Simulation summary

* potassium lithium tin telluride (KLiSn2Te3) [P63mc]: G0W0 from r2SCAN calculated smallest vertical QP gap minus fundamental QP gap (G₀W₀ without e–h interaction) 0.03 eV
* scandium niobium oxide (ScNbO4) [I41md]: G0W0 from r2SCAN calculated smallest vertical QP gap minus fundamental QP gap (G₀W₀ without e–h interaction) 0.18 eV
* As2Cl5 [P-1]: G0W0 from r2SCAN calculated smallest vertical QP gap minus fundamental QP gap (G₀W₀ without e–h interaction) 0.03 eV
* SnTe2S8O18F6 [P-1]: G0W0 from r2SCAN calculated smallest vertical QP gap minus fundamental QP gap (G₀W₀ without e–h interaction) 0.00 eV